First-principles data

r²SCAN run on Ti diffusing along the (10-12)[1-210] STGB of hcp Ru (remark: this method missed its lab check) finished: [1-210] diffusion activation energy, migration plus any defect formation = 3.66 eV, [10-1-1] diffusion activation energy, migration plus any defect formation = 4.13 eV
RPBE on rescaled r²SCAN geometries run on Mo3Si (molybdenum silicide) [Pm-3n, no. 223], free-standing (100) nanofilm (thickness 0.18 nm), 1 atomic layer, both faces Mo/Si-terminated (remark: partly reconstructed from the ideal cut; functionals differ widely on its moments) finished: density of states at the Fermi level = 0.195 states/(eV atom)
optB88-vdW//rev-vdW-DF2 run on the reaction Hf(MeCp)2(NH3)* → Hf(MeCp)2* + NH3* on Hf/N-terminated HfN(100) (remark: this method puts whole depositions too far uphill) finished: ΔE of reaction with adsorbates at infinite separation = -1.12 eV
DD-RSH-CAM run on Mg3CdTe4 (magnesium cadmium telluride) [P-43m, no. 215], Mg-site Cr (Cr_Mg), an ordered alloy (remark: spin-orbit coupling matters here, and is left out; less sure for a partly filled d or f shell; a charge may not be stable; this method missed its lab check) finished: E(+/0) - E_VBM = 0.11 eV, E_CBM - E(+/0) = 3.25 eV
r²SCAN+rVV10 run on Si(111) capped by a monolayer of H, one on each topmost Si, etch step (*Si)2SiI2 + I(g) → (*Si)SiI3 + *Si• (I• breaking the Si-Si back bond; once the site has reacted with 1 HI), 1.15 nm² cell (remark: its electronic state is in doubt; without the halogen atom's spin-orbit coupling) finished: ΔZPE‡ (separated reactants → TS) = -0.02 eV
r²SCAN+rVV10 on rescaled rev-vdW-DF2 geometries run on near-surface F diffusion into the Si-terminated TaSi2(10-12) slab, the most weakly bound atom of an adsorbed layer of 4.9 F atoms/nm² (5 per cell), with the others left on the surface, from its most stable site up to 2.15 Å deep to that 2.15 to 4.3 Å deep (remark: not checked against measurements; a host atom moved far off its site; a lower route may have been missed; the saddle leads to a state with a displaced host atom; not the effective barrier, as the route passes a lower minimum that would trap the atom) finished: transition-state energy relative to the initial state, excluding zero-point energy = 1.13 eV
PBEsol on HSE06 geometries run on zircon-type HfSiO4, H–La defect pair (H_i–La_Hf), charge +1, spin 1/2, about C1 symmetry, nucleus: La with 8 O at 2.24 to 2.50 Å and 1 H at 2.64 Å, part of the defect, 4.79 Å from the atom with the most spin (remark: the defect's images may have set the spin's place; the isotropic part lacks core polarization) finished: isotropic part of the ¹³⁹La hyperfine tensor = 12.4 MHz, lanthanum-139 axial hyperfine parameter b (with A∥ = a + 2b) = 14.5 MHz
r²SCAN+rVV10 run on hydroxylated α-Al2O3(0001) slab carrying 15.3 bridging OH groups per square nanometer of surface, C atom (in C9H24N3Zr; bonded to 3 H and C; one of 3 alike) of the adsorbed product of the step O-H* + Zr(NEtMe)4 → O-Zr(NEtMe)3* + HNEtMe, coverage 0.73 per nm² (remark: the product may have lower forms) finished: shortest C–H bond = 1.09 angstrom, largest bond length d(C–H) = 1.10 angstrom, d(C–C) = 1.53 angstrom, vertical distance above the highest heavy atom of the adsorbate-free surface = 3.2 angstrom
r²SCAN ΔSCF run on amorphous In-Ga-Zn oxide (In:Ga:Zn = 1:4:1), O atom (neighbours Ga at 1.87 Å (which has 4 O), Ga at 1.87 Å (4 O), Ga at 1.88 Å (5 O); 3.82 Å from the defect) at an O vacancy holding one H (charge +1; as H on metal; the missing O was bonded to 1 In and 2 Ga; nearest metals Ga at 2.0 Å, In at 2.1 Å, Ga at 2.2 Å, Ga at 3.1 Å and In at 3.6 Å) (remark: not checked against measurements; a learned potential made the glass; without the cell's charged background, about 0.2 eV higher per unit of positive charge) finished: O 1s binding energy relative to the average for oxygen in the defect-free film = 0.47 eV
LAK on r²SCAN geometries run on a-In–Ga–Zn–O with cation ratio In:Ga:Zn = 5:1:6, O atom (bonded to 1 In, 1 Ga and 2 Zn at 1.90 to 2.18 Å), defect-free, quenched sample 5 (remark: such values missed their lab check; a learned potential made the glass) finished: nuclear quadrupole coupling constant C_Q of ¹⁷O = 2.51 MHz
r²SCAN run on amorphous InZnO_x (In/Zn = 1/1), H atom (neighbours Zn at 1.66 Å (which has 3 O), In at 2.03 Å (5 O), In at 2.44 Å (5 O); nearest O at 2.71 and 2.76 Å) at an O vacancy holding two H (charge +2; as one H on metal and a hydroxyl; the missing O was bonded to 3 In and 1 Zn; nearest metals Zn at 1.8 Å, In at 2.2 Å, In at 2.3 Å, In at 2.8 Å and In at 3.0 Å) (remark: such values missed their lab check, which had only other elements; a learned potential made the glass; the sign means little, as η is near 1) finished: C_Q(²H) = 0.041 MHz, EFG asymmetry parameter η = 0.88
RPBE on r²SCAN+rVV10 geometries run on a shorted capacitor of polar (Pca21) Hf0.5Zr0.5O2 (111) between Ru(0001) electrodes, 6 cation planes thick, ordered alloy, hcp Ru strained to fit the film, single domain, polarization counted from cubic fluorite, with Ga in place of all the outermost cations and 1/2 O removed for each outermost cation at its top interface, polarized away from the top interface (remark: not checked against measurements) finished: out-of-plane electric field in the film (negative when opposite to the polarization) = -1.2 MV/cm
r²SCAN on r²SCAN+rVV10 geometries run on OH-terminated m-ZrO2(-111) (4.5 bridging OH nm⁻²), surface Zr atom (bonded to 6 O; 1.8 Å below the adsorbate-free surface's top heavy atom) beside intact adsorbed GaEt3, coverage 0.75 per nm² (remark: a bond of the surface opens) finished: ground-state QTAIM charge of Zr = 2.61 e, atoms-in-molecules (AIM) charge on Zr with the core vacancy present and its charge counted = 2.63 e
r²SCAN ΔSCF on r²SCAN+rVV10 geometries run on bare monoclinic-phase HfO2 (-111) substrate, Cl atom (in Cl3Ge; bonded to Ge) of reacted GeCl4 (split into Cl3Ge (on Hf and O) and Cl (on Hf)), coverage 0.76 per nm² (remark: not checked against measurements; other products may be lower) finished: Cl 2p3/2 XPS chemical shift referenced to the Cl atom bonded to Ge in the free GeCl4 molecule = -0.88 eV, Cl 2p3/2 CLS in the initial-state approximation, relative to Cl bonded to Ge in isolated GeCl4 molecules = 0.21 eV, electronic relaxation part of the chlorine 2p3/2 XPS shift, referenced to Cl attached to Ge in GeCl4 vapour = -1.09 eV
PBEsol ΔSCF on r²SCAN+rVV10 geometries run on am-Ta2O5 with a surface OH concentration of 4.7 per nm², N atom (bonded to 2 C and Si, and to Ta of the surface) of intact adsorbed SiMe3(NMe2), coverage 0.79 per nm² (remark: not checked against measurements; one small patch, and a learned potential made the glass; the surface is metastable, as it has a lower form; at best metastable, as a reacted form is lower) finished: N 1s core-electron binding energy (CEBE) relative to that of N with 2 C and one Si as bonded neighbours in the free Me3SiNMe2 molecule = -0.37 eV
PBEsol on HSE06 geometries run on wurtzite GaN [P63mc], Tc on Ga's site, charge +1, spin 1/2, about Cs symmetry, nucleus: Ga with 4 N at 1.93 to 1.97 Å, 3.26 Å from the atom with the most spin, mean of 2 alike (remark: the isotropic part lacks core polarization) finished: ⁶⁹Ga isotropic hyperfine coupling = 5.78 MHz, dipolar hyperfine coupling T(⁶⁹Ga) (A∥ = A_iso + 2T) = 1.31 MHz
r²SCAN+rVV10 run on non-crystalline SiC hydrogenated to 42 at.% H (cell formula Si40C44H60), reaction Si-CH3 + H2S → Si-SH + CH4 of one molecule with one Si-CH3 bond, at one 1.85 Å bond picked for a low transition state, with the attacked Si bonded to 4 C, and the leaving C to 3 H and 1 Si at angles of 105°, 111° and 116° to the bond (remark: this method missed its lab check on reaction energies; the glass is a bond-switching model) finished: overall reaction energy from the separated molecule and glass to the reacted glass and gaseous by-product (negative if exothermic) = -0.73 eV
RPBE on rescaled rev-vdW-DF2 geometries run on F adsorbed on Cu(100), 1.7 F atoms/nm², most stable site (remark: the same calculation in rev-vdW-DF2 missed its lab check on pure metals; has an imaginary mode, so a lower structure may lie near) finished: chemisorption energy of F relative to HF(g) − ½ H2(g), negative if exothermic = -0.16 eV
HISS run on N on O's site with added H near the interface of amorphous Al2O3 on β-Ga2O3(-201), 1.1 Å into the β-Ga2O3 from interface 1 (remark: one site in one model; the passivant doesn't stay bonded at the defect; includes a wider rearrangement of the stack; the same calculation in HSE06 missed its lab check) finished: ε(+2/0) above the β-Ga2O3 valence band maximum = 2.31 eV
GGA-PBEsol run on Ca-doped Sr4Ti3O10 (Ruddlesden-Popper phase, 1 Sr replaced per 2 formula units), stress-free, space group P1, the ideal Ruddlesden-Popper cell's axes a ≤ b, single domain at 0 K and fixed strain (remark: the same calculation in r2SCAN+rVV10 missed its lab check; the cell is polar, so this may be a frozen ferroelectric's response) finished: secant permittivity along a between ±1 MV/cm = 165, ΔPa at E = 1 MV/cm (stiffer polarity) = 12.94 μC cm⁻², volumetric energy density on charging to 1 MV cm⁻¹ in the dielectrically stiffer sense along a = 4.90 J/cm³, ΔPa at E = 1 MV/cm (softer polarity) = 16.13 μC cm⁻², Wst (1 MV/cm, E ∥ a, softer sense) = 5.82 J/cm³
HISS run on β-Si3N4 [P6_3/m, no. 176], Si–Mg defect pair (Si_N–Mg_Si), on the N site with 3 Si neighbours at a mean 1.73 Å, net spin 1 μB at charge +2 and 0 μB at charge +1, in a metastable form at charge +2 (remark: this method missed its lab check) finished: E(2+/+) - E_VBM = 2.04 eV, E_CBM - E(2+/+) = 4.58 eV
r²SCAN run on near-interface O vacancy complexed with 2 H atoms at a-SiO2/β-Ga2O3(-201), 1.0 Å into the β-Ga2O3 from interface 1 (remark: one site in one model; a metastable level in HSE06; includes a wider rearrangement of the stack; its depth differs with its charge; the same calculation in HSE06 missed its lab check) finished: ε(+1/0) above the β-Ga2O3 valence band maximum = 1.96 eV
HSE06 (partly with r²SCAN force constants) + T-matrix and Boltzmann transport run on 3C-SiC [F-43m, no. 216], Si-site Y (Y_Si), neutral, 1 unpaired electron, 1e20 defects/cm³ (remark: the same calculation in r2SCAN missed its lab check; leaves out scattering by the defect's spin or reorientation; from a small supercell, whose images affect the defect strongly) finished: average inverse phonon lifetime due to defects at 2 THz = 1.9 ns⁻¹, average inverse phonon lifetime due to defects at 3 THz = 70 ns⁻¹, average inverse phonon lifetime due to defects at 4 THz = 290 ns⁻¹, average inverse phonon lifetime due to defects at 6 THz = 99 ns⁻¹, average inverse phonon lifetime due to defects at 8 THz = 110 ns⁻¹, average inverse phonon lifetime due to defects at 12 THz = 81 ns⁻¹
HSE run on a Ge dangling bond (backed by two Si and one Ge) with added Cl near the interface of SiO2 on relaxed Si0.75Ge0.25(001), 0.9 Å into the Si0.75Ge0.25 from interface 1 (remark: one site in one model) finished: total spin moment in charge state 0 = 0.00 μ_B, nearest-neighbor distance of the Cl atom, to Ge, charge state 0 = 2.176 angstrom, IAO-based partial atomic charge on Cl at total charge 0 = -0.27 e